bare (110)-oriented tungsten surface, ordered monolayer of the phosphonic acid C11H23O3P (R-PO(OH)2 → RPO3H* + ½ H2, R = undec-10-enyl), molecular coverage 3.54 nm⁻², 1 per periodic cell by BEEF-vdW on rev-vdW-DF2 geometries (remark: not checked against measurements) → SAM formation energy per molecule vs the unfunctionalized surface and gas-phase precursor (negative if exothermic) -2.90 eV, surface work function prior to functionalisation 5.05 eV
HfOF2 in the amorphous phase, reaction Hf(acac)* + F* + Hacac(g) → Hf(acac)2* + HF(g) at a top Hf atom (originally bonded to 6 F), in-plane supercell area: 1.39 nm2 by ωB97M-V//r²SCAN+rVV10 (remark: not checked against measurements; a state may be metastable; one site of one small amorphous model) → reaction energy for uptake of the ligand -0.50 eV
monoclinic ZrO2 (space group #14), defect pair of an Al-on-Zr substitution and a C-on-O substitution, 0 charge state, spin-1/2, at the O site with 3 Zr neighbors at an average distance of 2.09 Å, near-C1 symmetry by HSE06 (remark: this charge is never the stable one) → spin population summed over all Al atoms 0.01 electrons, spin population summed over all C atoms 0.73 electrons, spin population summed over all O atoms 0.21 electrons, spin population summed over all Zr atoms 0.06 electrons
bond-breaking step HCHO* → CH2* + oxygen adatom on ruthenium (0001) with a preadsorbed C2H5 density of 5.9 nm⁻², periodic surface cell of 1.02 square nanometres by harmonic transition-state theory on r²SCAN+rVV10//rev-vdW-DF2 (remark: the same calculation in rev-vdW-DF2 missed its lab check on clean surfaces' barriers; any barrier to entering the layer is left out) → log₁₀ of the reaction probability per gas-surface collision at 300 °C, without blocking by the layer -4.5
an As vacancy near the interface of Al2O3 on Ga-terminated GaAs(001), 4.7 Å into the GaAs from interface 1, the upper cation-terminated (001) face of GaAs against Al2O3, at a site bonded to 4 Ga by HSE06 (remark: one site in one model; a metastable level; this method missed its lab check) → thermodynamic transition level ε(0/-1) relative to the valence band maximum of amorphous Al2O3 3.41 eV, thermodynamic transition level (0/-1), energy below the conduction band minimum of amorphous Al2O3 2.03 eV
Cl diffusion along the coincidence interface of Mo(110) with Si-terminated 3C-SiC(111), surface cell ratio 6:5, misorientation 19.5°, ε1 = 2.3% and ε2 = 0.2% in SiC by PBEsol (remark: the same calculation in r2SCAN missed its lab check; an idealized interface) → segregation energy referenced to the solute's lowest-energy site in bulk Mo (negative values favor segregation) -2.11 eV
cleavage of adsorbed CH3NC(CH3)(O)NCH3 into a surface-bound N,N'-dimethylacetamidinate ligand and one oxygen adatom on Co(0001), Me-amd: N,N'-dimethylacetamidinate by rev-vdW-DF2 (remark: not checked against measurements) → reaction energy with each species adsorbed separately -1.27 eV
TiN (space group #225), unsupported (100) film with a thickness of 1.06 nm, made, slab of 5 atomic layers, ordered Cl adlayer (5.6 atoms/nm²) on the top surface, 300 K, transport along [011] by PBEsol on rescaled r²SCAN geometries (remark: not checked against measurements) → G_ball/W (ΔE_F = -0.2 eV) 13.1 G₀/nm, G_ball/W (ΔE_F = -0.1 eV) 13.8 G₀/nm, G_ball/W (ΔE_F = +0.1 eV) 16.2 G₀/nm, G_ball/W (ΔE_F = +0.2 eV) 16.7 G₀/nm
amorphous Ga-Zn oxide (Ga:Zn = 2:1), O atom (neighbours Ga at 1.84 Å (which has 4 O), Ga at 1.90 Å (4 O), Ga at 1.93 Å (4 O); 2.56 Å from the defect) at an O vacancy holding one H (charge +1; as H on metal; the missing O was bonded to 2 Ga and 1 Zn; nearest metals Ga at 1.9 Å, Zn at 2.0 Å, Ga at 2.5 Å, Ga at 2.5 Å and Zn at 3.5 Å) by r2SCAN (remark: such values missed their lab check; a learned potential made the glass; includes a lasting rearrangement of the glass) → electric quadrupole coupling constant C_Q of the O-17 nucleus 5.58 MHz, electric-field-gradient (EFG) asymmetry η 0.03
C (space group #227), defect pair of a substitutional Ge atom and a substitutional Mg atom, net magnetization 1 μB (q = +1), 0 μB (q = 0) by HSE06 + one-dimensional multiphonon theory (remark: it has rearranged away from the named sites; from an extrapolated curve; other routes probably dominate; depends on where the coupling is taken; such values missed their lab check badly, and real capture can be far faster) → σ_p(T = 300 K) for direct multiphonon capture of a hole at a defect of charge 0 3.6e-16 cm², σ_p(T = 150 K) for direct multiphonon capture of a hole at a defect of charge 0 3.7e-16 cm², σ_p(T = 450 K) for direct multiphonon capture of a hole at a defect of charge 0 4.7e-16 cm², hole capture coefficient C_p at room temperature by direct multiphonon capture, initial charge state 0 5.4e-09 cm³/s, activation energy of the hole capture cross section near 300 K for charge state 0 0.01 eV
c-Si, defect pair of a substitutional Al atom and a substitutional S atom, most favourable atomic arrangement for each defect charge by DD-r²SCAN → defect relaxation volume for q = 0 5.2 Å^3, minimum dE_f/dε over defect orientations for biaxial tensile strain in the (001) plane, charge state 0 -53 meV/%, (dE_f/dε_∥)_max over orientations, (001) biaxial strain, tension positive, q = 0 -17 meV/%, dE_f/dε for uniaxial stress ∥ [110] (ε > 0 in tension, q = 0, min. over orientations) -62 meV/%, dE_f/dε for uniaxial stress ∥ [110] (ε > 0 in tension, q = 0, max. over orientations) 13 meV/%
ZrO2 (orthorhombic, Pca21, polar) with 1.56% of the anions replaced by N and 1.56% by H, zero stress, Zr32O62NH supercell, homogeneous switching via Pbcm with O atoms crossing the cation planes by HSE06 on r²SCAN+rVV10 geometries → calculated electronic band gap (at the transition state) 5.0 eV
O vacancy in amorphous In–Zn–O with a cation ratio In:Zn of 1:2 by HSE06 (relaxed in HSE06) (remark: a learned potential made the glass; not checked against measurements) → standard deviation over samples of the long-range migration barrier from the deepest site, charge +2 0.15 eV
unsupported (110) nanosheet comprising 6 cationic layers of t-Hf0.5Zr0.5O2 (P42/nmc), alternating Hf/Zr planes, coverage of 1 O_ads (peroxo) per 26 Å² per side, indexed to a 3.6 × 3.6 × 5.2 Å cell by LDA on r²SCAN+rVV10 geometries (remark: not checked against measurements; the bare film is only metastable; it may have no barrier to the lower form; only metastable) → energy change on O2 uptake by the bare film to form peroxide, per oxygen atom added (negative if favored) -0.583 eV
the reaction Rh(EtCp)(chd)* → Rh(chd)* + (EtCp)* on Rh(111) precovered with 1.3 (EtCp) per nm², 1.57 nm² cell, chd: 1,3-cyclohexadiene by harmonic transition-state theory on RPBE//rev-vdW-DF2 (remark: the path may rise further; only an estimate, as no saddle converged; may be too fast, as any rise to the separated fragments isn't counted; the reactant is unbound in this method, so this means little) → log10 of the forward rate coefficient in s⁻¹ at 200 °C 4.0, log10 of the forward rate coefficient in s⁻¹ at 300 °C 5.4, log10 of the forward rate coefficient in s⁻¹ at 400 °C 6.4
otherwise clean Ge(001)-2×1, strained by +1.5% in its plane, reaction SiH2Cl* → SiH2* + Cl* (decomposition of an adsorbed fragment; the group's Cl moves to a surface Ge atom that is three or more bonds from its site, and its Si atom bonds to a surface Ge atom that is two bonds from its site) at the two atoms of one dimer (Ge-SiH2Cl and Ge-Cl), 2.64 nm² cell by r²SCAN+rVV10 → ZPE contribution to the activation energy -0.03 eV
Hf (space group #194), cleavage along the (10-10) plane, cleaved between atomic layers spaced 1.84 Å apart by r2SCAN → surface broken bond density D_b 37.3 per nm², elastic stiffness C′_33 (x′_3 along the plane normal) 198 GPa
substitutional Cl at the O site in amorphous Ga2O3, mean of the values at the individual sites by HSE06 (remark: a learned potential made the glass; not checked against measurements) → (-/+) transition level below the conduction band 0.01 eV
ZnSe (F-43m) with N on 3.12% of the Se sites (6.9×10²⁰ cm⁻³), periodic array of neutral dopants, at the undoped r2SCAN lattice, no spin-orbit coupling by LAK on r²SCAN geometries (remark: the same calculation in HSE06 missed its lab check) → calculated shift in band-gap energy when the undoped host is given as many holes, balanced by a uniform negative background charge 0.013 eV, increase in the optical gap ΔE_g,opt (undoped host, equal hole density in jellium) 0.282 eV, hole optical mass in the jellium-doped pure host at equal carrier density 0.721 m₀, unscreened free-carrier plasma energy of the dopant-free host under p-type jellium doping to the same carrier concentration 1.15 eV
V_O–F pair near the amorphous HfO2/1L WS2 heterointerface, 1.1 Å from interface 1 on the amorphous HfO2 side by HISS (remark: one site in one model; the defect moves or rebonds away from this site; a lower structure may be missing; not checked against measurements) → ΔE_rxn for passivation against F2 molecules at a mid-gap E_F of monolayer WS2 (negative exothermic) -3.95 eV, passivation reaction energy (negative if exothermic) from HF, releasing 1/2 H2 (Fermi level at mid-gap of monolayer WS2) -0.91 eV
aqueous conversion of [Sc(C6H5O7)(H2O)4] (distorted pentagonal bipyramidal, singlet, ligand bound by 1 alcohol O and 2 carboxyl O, protonated at carboxyl O) to [Sc(C6H5O7)(H2O)5] (square antiprismatic, singlet, ligand bound by 1 alcohol OH and 2 carboxyl O, protonated at coordinated alcohol O), balanced by liquid water; ligand, in any protonation state: citrate by LC-ωPBE-D3(BJ)/SMD//B3LYP-D4 with no outer waters (remark: not checked against measurements) → ΔG⦵ at 25 °C 34.2 kJ mol⁻¹
amorphous InGaO_x (In/Ga = 1/2), Ga atom (bonded to 4 O at 1.83 to 1.88 Å) (the higher in coupling of 2 such), no defects, quench #3 by r²SCAN with semicore states (remark: such values missed their lab check; a learned potential made the glass) → ⁷¹Ga QCC (C_Q) 7.3 MHz
wet-etch reaction in which aqueous NH2O⁻ breaks the Si-Si bond of silicon modeled as a SiH2F-SiH3 cluster, 3 additional explicit water molecules, 1 M etchant, associative mechanism by PBE0-D3(BJ)/SMD//B3LYP-D4 (remark: this method missed its lab check; rough, as its top isn't a saddle) → Gibbs energy of activation at 25 °C taken as the largest increase from the reactants or any preceding minimum on or off the reaction path 71.8 kJ mol⁻¹, per-bond log10 TST rate (rate in s⁻¹) for 1 M etchant at T = 25 °C 0.2
gaseous VO(OMe), name: methoxooxovanadium by G0W0@ωB97X-D3(BJ)//ωB97X-D3(BJ) (remark: not checked against measurements) → vertical ionization energy from occupied level 7 (counted from the HOMO, degenerate levels as one) 21.9 eV, vertical ionization energy from occupied level 8 (counted from the HOMO, degenerate levels as one) 26.8 eV, vertical ionization energy from occupied level 9 (counted from the HOMO, degenerate levels as one) 30.1 eV
α-cristobalite SiO2(101) with a single-silanol density of 4.9 nm⁻², reaction O-SiMe(OMe)2* + H2O → O-SiMe(OH)(OMe)* + MeOH (co-reactant's ligand exchange; following O-H* + SiMe(OMe)3 → O-SiMe(OMe)2* + MeOH; the grafted Si is bonded to one O of the surface), computational cell spanning 1.63 nm^2 by transition-state theory on HSE06-D3(BJ)//r²SCAN+rVV10 (remark: r2SCAN+rVV10 missed its lab check on barriers; a higher saddle may lie on the way) → log10 surface reaction rate constant (s⁻¹, from the adsorbed state, 300 °C) 0.3, log10 surface reaction rate constant (s⁻¹, from the adsorbed state, 400 °C) 1.9
rutile SnO2 (space group P42/mnm), Cr on Sn's site, charge -1, spin 3/2, about D2h symmetry, nucleus: Sn with 6 O at 2.04 to 2.09 Å, 3.68 Å from the atom with the most spin, mean of 4 alike by DD-PBE0 on HSE06 geometries (remark: the isotropic part lacks core polarization) → a_iso(¹¹⁹Sn) -19.0 MHz, anisotropic part (A∥ − a)/2 of the ¹¹⁹Sn hyperfine interaction -1.08 MHz
amorphous In-Ga-Zn oxide (In:Ga:Zn = 3:2:1), In atom (with a share of the trapped electrons; neighbours O at 2.16, 2.18, 2.22, 2.33 and 2.50 Å; nearest metal In at 2.90 Å; 1.94 Å from the defect) at an O vacancy (charge 0; the missing O was bonded to 3 In; nearest metals In at 1.9 Å, In at 1.9 Å, In at 2.5 Å, In at 3.0 Å and Ga at 3.4 Å) by r²SCAN ΔSCF (remark: not checked against measurements; a learned potential made the glass) → In 3d chemical shift in binding energy, referenced to the average of all In sites in the defect-free film -0.29 eV
the reaction MoN(CO)2* → Mo(CO)2* + N* on Mo/N-terminated β-Mo2N(001) by harmonic transition-state theory on r²SCAN+rVV10//rev-vdW-DF2 (remark: the same calculation in rev-vdW-DF2 missed its lab check on barriers) → log10 of the forward rate coefficient in s⁻¹ at 200 °C 4.8, log10 of the forward rate coefficient in s⁻¹ at 300 °C 6.3, log10 of the forward rate coefficient in s⁻¹ at 400 °C 7.4
reaction ZrCp2Cl2* + AlI2* → ZrCp2Cl* + AlClI2* on Al-terminated D023-ZrAl3(110) by RPBE//rev-vdW-DF2 (remark: this method puts whole depositions too far uphill) → reaction energy with each species adsorbed separately -0.12 eV
bare Pt(111), ordered monolayer of the carboxylic acid C19H38O2 (R-COOH → RCOO* + ½ H2, R = octadecyl), 3.75 molecules per nm², 1 per cell by BEEF-vdW on rev-vdW-DF2 geometries (remark: this kind of calculation missed its lab check; such changes were mostly too negative) → work function difference (coated minus uncoated) -1.66 eV
CuAu-ordered GaAlAs2 (space group P-4m2), Ir on Ga's site, an ordered alloy by HSE06 (remark: spin-orbit coupling matters here, and is left out; less sure for a partly filled d or f shell) → (0/+) donor level above the valence band 0.62 eV, donor ionization energy (0/+) 1.22 eV, acceptor ionization energy (-/0) 1.00 eV, (-/0) acceptor level below the conduction band 0.84 eV
amorphous InGaZnO_x (In/Ga/Zn molar ratio 1/4/1), Ga atom (bonded to 5 O; 3.65 Å from the defect) at an O vacancy with one H 2.0 Å away (charge -1; as H on metal; the missing O was bonded to 1 In and 2 Ga; the metals nearest to the vacant site are Ga at 1.5 Å, In at 1.6 Å, Ga at 2.3 Å, Ga at 3.3 Å and Zn at 3.6 Å) by HSE06 on r²SCAN geometries (remark: such values missed their lab check; a learned potential made the glass; metals trap two of the electrons, and in HSE06 such forms are almost never as stable as charge +1) → ⁷¹Ga QCC (C_Q) 24.4 MHz